First-principles data

1. Ni8TiGeSi6 (R3): revTPSS (remark: doubtful: it includes the strain energy of another functional's geometry) formation energy referenced to the R3 phases of Ni4GeSi3 and Ni4TiSi3 -22.19 meV atom⁻¹